## Ti2Ge3Si in C2221, interstitial B
r²SCAN results
binding energy Eb of one inserted B atom: -1.62 eV
relaxation volume Ω_rel of an interstitial boron atom: 5.9 Å^3
change in total magnetic moment of the cell on adding one B atom: 0.00 μ_B